Simulation summary

[a collision-limit estimate on ωB97M(2)//PBE0-D3(BJ)] the gas-phase reaction NiCl2(NH3) → NiCl2 + NH3 (remark: not checked against measurements): log10(k∞,max/s⁻¹) at 200 °C = 3.3, log10(k∞,max/s⁻¹) at 300 °C = 5.6, log10(k∞,max/s⁻¹) at 400 °C = 7.1
[a collision-limit estimate on CCSD(T)//PBE0-D3(BJ)] gas-phase reaction CoCl2(NMe3) → CoCl2 + NMe3 (remark: not checked against measurements): log10(k∞,max/s⁻¹) at 200 °C = 1.7, log10(k∞,max/s⁻¹) at 300 °C = 4.4, log10(k∞,max/s⁻¹) at 400 °C = 6.3
[a collision-limit estimate on ωB97M-V//PBE0-D3(BJ)] gas-phase reaction GaMe2(acac) → GaMe(acac) + Me, acac: acetylacetonato (remark: not checked against measurements): log10(k∞,max/s⁻¹) at 200 °C = -18.0, log10(k∞,max/s⁻¹) at 300 °C = -11.6, log10(k∞,max/s⁻¹) at 400 °C = -7.1
[a collision-limit estimate on r2SCAN-D4//PBE0-D3(BJ)] gas-phase reaction W(OH)5 → W(OH)4 + OH (remark: not checked against measurements): log10(k∞,max/s⁻¹) at 200 °C = -26.8, log10(k∞,max/s⁻¹) at 300 °C = -19.0, log10(k∞,max/s⁻¹) at 400 °C = -13.5
[a collision-limit estimate on CCSD(T)//PBE0-D3(BJ)] the gas-phase reaction AlCl2(NEt2) → AlCl(NEt2) + Cl (remark: not checked against measurements): log10(k∞,max/s⁻¹) at 200 °C = -37.1, log10(k∞,max/s⁻¹) at 300 °C = -27.6, log10(k∞,max/s⁻¹) at 400 °C = -20.9
[a collision-limit estimate on PBE0-D3(BJ)] gas-phase reaction [AlHCl2]2 → 2 AlHCl2 (remark: not checked against measurements): log10(k∞,max/s⁻¹) at 200 °C = 4.3, log10(k∞,max/s⁻¹) at 300 °C = 6.8, log10(k∞,max/s⁻¹) at 400 °C = 8.5
[a collision-limit estimate on CCSD(T)//PBE0-D3(BJ)] gas-phase reaction BCpCl2 → BCpCl + Cl (remark: not checked against measurements): log10(k∞,max/s⁻¹) at 200 °C = -37.6, log10(k∞,max/s⁻¹) at 300 °C = -28.1, log10(k∞,max/s⁻¹) at 400 °C = -21.4
[a collision-limit estimate on ωB97M-V//PBE0-D3(BJ)] gas-phase reaction GeMe3(NHtBu) → GeMe3 + NHtBu (remark: not checked against measurements): log10(k∞,max/s⁻¹) at 200 °C = -17.9, log10(k∞,max/s⁻¹) at 300 °C = -11.3, log10(k∞,max/s⁻¹) at 400 °C = -6.7
[a collision-limit estimate on ωB97M(2)//PBE0-D3(BJ)] gas-phase reaction Ti(NHMe)(NMe2)3 → Ti(NMe2)3 + NHMe (remark: not checked against measurements): log10(k∞,max/s⁻¹) at 200 °C = -20.8, log10(k∞,max/s⁻¹) at 300 °C = -13.9, log10(k∞,max/s⁻¹) at 400 °C = -9.0
[a collision-limit estimate on ωB97M-V//PBE0-D3(BJ)] gas-phase reaction [Be(NMe2)2]2 → 2 Be(NMe2)2 (remark: not checked against measurements): log10(k∞,max/s⁻¹) at 200 °C = -4.6, log10(k∞,max/s⁻¹) at 300 °C = -0.4, log10(k∞,max/s⁻¹) at 400 °C = 2.6
[a collision-limit estimate on PBE0-D3(BJ)] gas-phase reaction RuO → Ru + O (remark: not checked against measurements; spin-orbit coupling is treated only roughly): log10(k∞,max/s⁻¹) at 200 °C = -33.8, log10(k∞,max/s⁻¹) at 300 °C = -25.2, log10(k∞,max/s⁻¹) at 400 °C = -19.1
[a collision-limit estimate on ωB97M-V//PBE0-D3(BJ)] gas-phase reaction MoO(OH)4 → MoO(OH)3 + OH (remark: not checked against measurements): log10(k∞,max/s⁻¹) at 200 °C = -12.8, log10(k∞,max/s⁻¹) at 300 °C = -7.3, log10(k∞,max/s⁻¹) at 400 °C = -3.5
[a collision-limit estimate on CCSD(T)//PBE0-D3(BJ)] gas-phase reaction SiH3(hmds) → SiH3 + hmds, hmds: bis(trimethylsilyl)amido (remark: not checked against measurements): log10(k∞,max/s⁻¹) at 200 °C = -30.0, log10(k∞,max/s⁻¹) at 300 °C = -21.4, log10(k∞,max/s⁻¹) at 400 °C = -15.3
[a collision-limit estimate on ωB97M-V//PBE0-D3(BJ)] gas-phase reaction GeHI3 → GeHI2 + I (remark: not checked against measurements): log10(k∞,max/s⁻¹) at 200 °C = -8.0, log10(k∞,max/s⁻¹) at 300 °C = -3.5, log10(k∞,max/s⁻¹) at 400 °C = -0.4
[a collision-limit estimate on ωB97M(2)//PBE0-D3(BJ)] gas-phase reaction RuO4 → RuO3 + O (remark: not checked against measurements): log10(k∞,max/s⁻¹) at 200 °C = -25.2, log10(k∞,max/s⁻¹) at 300 °C = -17.6, log10(k∞,max/s⁻¹) at 400 °C = -12.3
[a collision-limit estimate on PBE0-D3(BJ)] gas-phase reaction IrCp(CO)(PF3) → IrCp(CO) + PF3 (remark: not checked against measurements; a ground state's spin is unsure): log10(k∞,max/s⁻¹) at 200 °C = -12.6, log10(k∞,max/s⁻¹) at 300 °C = -6.9, log10(k∞,max/s⁻¹) at 400 °C = -3.0
[a collision-limit estimate on r2SCAN-D4//PBE0-D3(BJ)] gas-phase reaction [ZnMe(NMe2)]2 → 2 ZnMe(NMe2) (remark: not checked against measurements): log10(k∞,max/s⁻¹) at 200 °C = 5.1, log10(k∞,max/s⁻¹) at 300 °C = 7.4, log10(k∞,max/s⁻¹) at 400 °C = 9.0
[a collision-limit estimate on CCSD(T)//PBE0-D3(BJ)] gas-phase reaction ZrCl3(NiPr2) → ZrCl3 + NiPr2 (remark: not checked against measurements): log10(k∞,max/s⁻¹) at 200 °C = -23.3, log10(k∞,max/s⁻¹) at 300 °C = -15.7, log10(k∞,max/s⁻¹) at 400 °C = -10.4
[a collision-limit estimate on ωB97M-V//PBE0-D3(BJ)] the gas-phase reaction GeMe3(OCH2CF3) → GeMe3 + OCH2CF3 (remark: not checked against measurements): log10(k∞,max/s⁻¹) at 200 °C = -24.8, log10(k∞,max/s⁻¹) at 300 °C = -17.0, log10(k∞,max/s⁻¹) at 400 °C = -11.5
[a collision-limit estimate on ωB97M-V//PBE0-D3(BJ)] gas-phase reaction SnH(NMe2)3 → SnH(NMe2)2 + NMe2 (remark: not checked against measurements): log10(k∞,max/s⁻¹) at 200 °C = -6.9, log10(k∞,max/s⁻¹) at 300 °C = -2.1, log10(k∞,max/s⁻¹) at 400 °C = 1.2
[a collision-limit estimate on ωB97M(2)//PBE0-D3(BJ)] gas-phase reaction Sc(iPrCp)3 → Sc(iPrCp)2 + iPrCp (remark: not checked against measurements): log10(k∞,max/s⁻¹) at 200 °C = -13.2, log10(k∞,max/s⁻¹) at 300 °C = -7.0, log10(k∞,max/s⁻¹) at 400 °C = -2.6
[a collision-limit estimate on ωB97M-V//PBE0-D3(BJ)] gas-phase reaction ZnMe(OtBu) → Zn(OtBu) + Me (remark: not checked against measurements): log10(k∞,max/s⁻¹) at 200 °C = -17.6, log10(k∞,max/s⁻¹) at 300 °C = -11.4, log10(k∞,max/s⁻¹) at 400 °C = -7.0
[a collision-limit estimate on CCSD(T)//PBE0-D3(BJ)] the gas-phase reaction Be(NMe2)2 → Be(NMe2) + NMe2 (remark: not checked against measurements): log10(k∞,max/s⁻¹) at 200 °C = -27.6, log10(k∞,max/s⁻¹) at 300 °C = -19.3, log10(k∞,max/s⁻¹) at 400 °C = -13.5
[a collision-limit estimate on ωB97M-V//PBE0-D3(BJ)] the gas-phase reaction B(NEt2)3 → B(NEt2)2 + NEt2 (remark: not checked against measurements): log10(k∞,max/s⁻¹) at 200 °C = -28.7, log10(k∞,max/s⁻¹) at 300 °C = -19.8, log10(k∞,max/s⁻¹) at 400 °C = -13.5